Computed values

Calculations on ordered ZnSe₀.₈Te₀.₂ (#160) with Stillinger-Weber (force field) yield an isotropic shear modulus μ (Hill approximation) of 31.46 GPa, a Hill-averaged Young's modulus of 82.74 GPa, a ν (Hill average) of 0.315, a longitudinal sound velocity vl (polycrystalline) of 4.675 km/s, a vt (polycrystal) of 2.431 km/s and a Debye temperature derived from elastic moduli of 280.7 K.